DFT results

cubic ordered LiBr₀.₂₅Cl₀.₇₅ (No. 221) was studied in TPSS (remark: doubtful: it includes the strain energy of another functional's geometry), where its mixing energy relative to LiCl and LiBr in the Fm3̄m structure equals 12.59 meV per atom.